Q: What does DFT-PBEsol give for a neutral Si-on-Ti antisite (8-fold site) in Ti5Si3 in P63/mcm (32-atom cell)?
A: The mean radial shift ⟨Δr⟩ of the defect's first neighbours (negative if inward) is -0.001 Å and the max. displacement of host atoms is 0.091 Å.

Q: What does DFT-PBEsol give for a 2D sheet of C (remark: doubtful)?
A: The electron work function is 4.31 eV.

Task: estimate the optB86b-vdW result for the (001) surface of tetragonal BaO2 in I4/mmm (6.8 Å film).
Answer: ionization energy 4.57 eV

Task: estimate the PET-OMat-S (machine-learned potential) result for InY2AlN4(11-20) surface in P3m1 (film 7.2 angstroms in thickness).
Answer: E_surf 0.95 J/m2

Task: estimate the DFT-r2SCAN result for KSn2AsBr2(11-20) surface in P-6m2 (film 6.3 angstroms in thickness).
Answer: average nearest-neighbor distance ⟨dNN⟩ 2.933 Å, extent of the slab's atomic coordinates along the surface normal 4.753 Å and minimum atomic pair distance r_min 2.666 Å

Q: What does DFT-HSE06 give for SnSi2Ge3(11-20) surface in P3m1 (8.0 Å thick hydrogen-passivated film)?
A: The ionization energy is 4.88 eV.

Task: estimate the WC result for an aluminum dopant on a cadmium site in Ti2CdPb in Pmmm (substitution level 1/8) (remark: doubtful: it includes the strain energy of another functional's geometry).
Answer: substitution energy E_sub -0.46 eV

Q: What does DFT-PBE give for a neutral oxygen-site vacancy (site 2 of 3) in θ-Al2O3 in C2/m (supercell size: 60 atoms, chemical potential limit: O-rich)?
A: The defect formation energy is 6.10 eV.

Q: What does DFT-PBEsol give for NaLi3V4O12 in C2?
A: The cell volume per atom is 13.0 Å^3/atom.

Task: estimate the optB86b-vdW result for TiMoC(11-20) surface in P3m1 (film 7.5 angstroms in thickness).
Answer: calculated VBM–CBM gap 0.00 eV

Q: What does PET-MAD-S 1.6 (machine-learned potential) give for K2Na2Pb2P3N in Fmm2?
A: The highest zone-center phonon frequency of the computed cell is 350.9 cm^-1.

Q: What does DFT (LDA) give for a 2D sheet of Al4Ga2Te3Se3 (remark: doubtful: the cell and its end members may not have kept one structure)?
A: The mixing energy relative to isostructural Al2TeSe and Ga2TeSe sheets is -9.786 meV per atom.

Task: estimate the PET-OMat-S (machine-learned potential) result for In2GaAlSb2As2 in Pmm2.
Answer: cell volume per atom 29.8 Å^3/atom

Q: What does PBE+D3(BJ) give for a 2D sheet of InS in P63/mmc (3 monolayers)?
A: The energy of cleavage is 0.30 J/m2.

Task: estimate the r²SCAN+D3(BJ) result for a sheet of Ga2TeSe in P-3m1 (1 layer) (remark: doubtful).
Answer: conduction band minimum below the vacuum level 4.01 eV

Q: What does HSE06@PBE give for a neutral oxygen-site vacancy (site 1 of 2) in GeSiO4 in C2221 (simulation box of 24 atoms)?
A: The calculated max. energy gap near EF is 5.746 eV and the calculated energy separation between the highest filled and lowest empty states is 5.746 eV.

Task: estimate the PBE+D3(BJ) result for a 2D sheet of HfSSe in P3m1 (1L).
Answer: conduction-band effective mass 0.36 m₀

Task: estimate the DFT-HSE06 result for a neutral selenium antisite on the tellurium site (site 1 of 8) in Bi3Sb3SeTe8 in P1 (simulation box of 30 atoms) (remark: doubtful: differences from other cells or methods may come from unequal k-meshes, smearings or other settings).
Answer: calculated max. energy gap near EF 0.342 eV and calculated energy separation between the highest filled and lowest empty states 0.342 eV

Q: What does DFT-PBE give for α-Al(110) surface (film 12.8 angstroms in thickness)?
A: The electron work function is 4.09 eV.
In the lab, it shows a work function of 4.45 eV (single crystal, (110) face, photoemission).

Task: estimate the PET-OMAD-S (machine-learned potential) result for a phosphorus dopant on an arsenic site (site 7 of 7) in SbAs7 in Pm (substitution level 1/28) (remark: doubtful: it includes the strain energy of another functional's geometry).
Answer: substitution energy E_sub 0.17 eV

Q: What does DFT-PBE give for Hg2As3I(001) surface in C2/c (film 16.6 angstroms in thickness)?
A: The E_surf is 0.42 J/m2.

Task: estimate the DFT-PBE result for L12 AgAu3 in Pm-3m.
Answer: cell volume per atom 17.8 Å^3/atom

Task: estimate the DFT-r2SCAN result for the (001) surface of SC16 GaAs in Pa-3 (10.6 Å film).
Answer: ionization energy 5.02 eV
Experimentally, GaAs (F-43m) has an ionisation energy of 5.4 eV ((001) face, c(2x8) reconstruction, corrected value, ultraviolet photoemission).

Q: What does DFT (LDA) give for MoGeSi(110) surface in I4mm (film 9.3 angstroms in thickness)?
A: The electron work function is 4.53 eV.